Computed values

HSE06 on r²SCAN geometries predicts that an In atom (bonded to 5 O at 2.07 to 2.37 Å) in non-crystalline In-Zn oxide of metal composition In:Zn = 5:1 (sample 4, generated by quenching, no defect introduced) (remark: such values missed their lab check, which had only other elements; a learned potential made the glass) has a ¹¹⁵In quadrupolar coupling constant C_Q of -203 MHz.